compound	space group	system	method	remark	ΔE_f [eV/atom]
LuHBrI	P3̄m1, No. 164	P-3m1 order with 25% unlike pairs	vdW-DF	doubtful: it includes the strain energy of another functional's geometry	-1.53